Calculated properties

Compound, Space group, System, Method, Remark, Result
η-AuSn4, Ccce, +0.8% uniaxial strain along [100], DFT-r2SCAN, -, minimum optical phonon frequency ω_min at the Γ point (imaginary modes negative) 31.19 cm-1
Ti4ZnInC2, P-6m2, -, DFT-HSE06, -, minimum optical phonon frequency ω_min at the Γ point (imaginary modes negative) 77.24 cm-1
PtNi2Si4, R-3m, at 3 GPa, MACE-MPA-0 (machine-learned potential), -, minimum optical phonon frequency ω_min at the Γ point (imaginary modes negative) 81.18 cm-1
K2NaNbO8 (potassium sodium niobium oxide), I-42m, -, DFT-r2SCAN, -, "minimum optical phonon frequency ω_min at the Γ point (imaginary modes negative) 55.93 cm-1; orientationally averaged electronic relative permittivity εr,∞ 2.718; static refractive index n(0) averaged over directions 1.649; double refraction (ne − no) -0.002"
Na2MoO2Se2, C2/c, on the lattice of Na2MoO2S2, HISS, doubtful: it relaxed to a cell whose proportions differ from the given one's by over 8%, minimum optical phonon frequency ω_min at the Γ point (imaginary modes negative) 29.41 cm-1
chalcopyrite AgInTe2, -, -1.6% biaxial strain parallel to (100), MACE-MPA-0 (machine-learned potential), -, minimum optical phonon frequency ω_min at the Γ point (imaginary modes negative) 27.57 cm-1
PtIr2Cu, P4/mmm, -, HSEsol, -, minimum optical phonon frequency ω_min at the Γ point (imaginary modes negative) 98.16 cm-1
SrPbLaTaO6, Cm, -, DFT-HSE06, -, minimum optical phonon frequency ω_min at the Γ point (imaginary modes negative) -30.96 cm-1
ordered Ba1.5Sr0.5ZnPSb, Pm, -, DFT-r2SCAN, -, minimum optical phonon frequency ω_min at the Γ point (imaginary modes negative) 46.60 cm-1
SrOCl, C2/m, fixed CaOCl cell, MACE-MPA-0+D3(BJ) (machine-learned potential), -, minimum optical phonon frequency ω_min at the Γ point (imaginary modes negative) 91.06 cm-1
CaPdF5 (calcium palladium fluoride), C2/c, -, DFT-r2SCAN, -, minimum optical phonon frequency ω_min at the Γ point (imaginary modes negative) 21.29 cm-1
intermetallic Ta2AuZn, Cmm2, -, DFT-PBEsol, -, minimum optical phonon frequency ω_min at the Γ point (imaginary modes negative) 49.02 cm-1; electron-phonon coupling parameter 0.570; electronic MFP λe (T = 300 K) 5.893 nm
KSr2O6I, R-3, -1.5% biaxial strain parallel to (11-20), DFT-r2SCAN, -, "minimum optical phonon frequency ω_min at the Γ point (imaginary modes negative) 84.27 cm-1; orientationally averaged electronic relative permittivity εr,∞ 3.101; static refractive index n(0) averaged over directions 1.761"
YPdGa2Al4, P4/mmm, -, MACE-MPA-0 (machine-learned potential), -, minimum optical phonon frequency ω_min at the Γ point (imaginary modes negative) 35.33 cm-1
intermetallic Pd4Ni, I4/mmm, uniaxial [110] strain of +2%, MACE-MPA-0 (machine-learned potential), -, minimum optical phonon frequency ω_min at the Γ point (imaginary modes negative) 83.66 cm-1
Cd2OTe, P3m1, under an applied pressure of 1 GPa, PET-MAD-S 1.6 (machine-learned potential), -, minimum optical phonon frequency ω_min at the Γ point (imaginary modes negative) 33.73 cm-1
CdHg4Se5, I-4, -, PET-OMAD-S (machine-learned potential), -, minimum optical phonon frequency ω_min at the Γ point (imaginary modes negative) 20.58 cm-1
LaScAs (lanthanum scandium arsenide), P4/nmm, -, DFT-HSE06, -, minimum optical phonon frequency ω_min at the Γ point (imaginary modes negative) 90.76 cm-1
intermetallic MgAgZn2, P4/mmm, -, vdW-DF-cx, -, minimum optical phonon frequency ω_min at the Γ point (imaginary modes negative) 116.5 cm-1
ordered In0.6Ga0.2Al0.2N, R3m, -, DFT-PBEsol, -, minimum optical phonon frequency ω_min at the Γ point (imaginary modes negative) 57.41 cm-1
Rb2PI5, I4mm, -, HISS, -, minimum optical phonon frequency ω_min at the Γ point (imaginary modes negative) 12.99 cm-1
ordered Mg0.5Cd0.5PbAs2, I-4, -, SevenNet-l3i5 (machine-learned potential), -, minimum optical phonon frequency ω_min at the Γ point (imaginary modes negative) 43.92 cm-1
intermetallic FePt5, Cmmm, -, DFT-HSE06, -, minimum optical phonon frequency ω_min at the Γ point (imaginary modes negative) 98.00 cm-1
SrAgAsO4, Cmcm, -, DFT-r2SCAN, -, minimum optical phonon frequency ω_min at the Γ point (imaginary modes negative) 32.25 cm-1